Simulation summary

Task: estimate the RPBE result for an As DB (AsGaIn back-bonded) near Al$_2$O$_3$/In$_{0.5}$Ga$_{0.5}$As(001) with As termination (1.4 Å into the In0.5Ga0.5As from interface 2, the lower As-terminated (001) face of In0.5Ga0.5As against Al2O3, total charge 0, reaction: As-H + H2O → As-OH + H2) (remark: one path at one site in one model; an end point may not be fully relaxed; may include a change elsewhere in the stack; the path dips below its start; not checked against measurements).
Answer: energy of the reaction's starting structure, taking the isolated uncharged passivated site plus H$_2$O in vacuum as zero 0.08 eV

Task: estimate the HISS result for Si dangling bond with two Si and one O back bonds near the Si(001)/HfSiO$_4$ interface (0.6 Å into the Si from interface 2, the lower (001) face of Si against HfSiO4, total charge 0, reaction: Si-Cl + H2O → Si-OH + HCl) (remark: one path at one site in one model; the molecule starts bonded to another atom; not checked against measurements).
Answer: energy of the reaction's starting structure, taking the isolated uncharged passivated site plus H$_2$O in vacuum as zero -0.81 eV

Task: estimate the RPBE result for a Si dangling bond (backed by three O) near the interface of SiO2 on Si0.5Ge0.5(001) strained to Si (3.6 Å into the amorphous SiO2 from interface 2, total charge 0, reaction: Si-H + H2O → Si-OH + H2) (remark: one path at one site in one model; an end point may not be fully relaxed; not checked against measurements).
Answer: energy of the reaction's starting structure, taking the isolated uncharged passivated site plus H$_2$O in vacuum as zero 0.27 eV and transition state (TS) energy with the non-interacting neutral passivated defect and H$_2$O gas molecule as the reference 1.67 eV

Q: What does HSE give for a Si dangling bond back-bonded to three O atoms near the Si(001)/SiO$_2$ interface, model 2 (2.6 Å into the amorphous SiO2 from interface 1, total charge 0, reaction: Si-F + H2O → Si-OH + HF) (remark: one path at one site in one model; not checked against measurements)?
A: The energy of the reaction's starting structure, taking the isolated uncharged passivated site plus H$_2$O in vacuum as zero is -0.13 eV, the transition state (TS) energy with the non-interacting neutral passivated defect and H$_2$O gas molecule as the reference is 1.49 eV and the final-state energy relative to the isolated neutral passivated site and gas-phase H$_2$O is 0.65 eV.